Simulation summary

PBE gives monoclinic CuGaW₂O₈ (P2) (remark: doubtful) a hole effective mass mh* harmonically averaged over directions of 3.301 m₀.